According to r2SCAN+rVV10, TeF4 in P2_12_12_1 has a net moment of 0.00 μB/atom.
At the r2SCAN level, Co6Re6Si in R-3m shows a net moment of 0.00 μB/atom.
According to r2SCAN+rVV10, MgLiRb2Cl5 in P4/mmm has a net moment of 0.00 μB/atom.
According to r2SCAN, Pa2Mo2O11 in P-1 has a net moment of 0.00 μB/atom.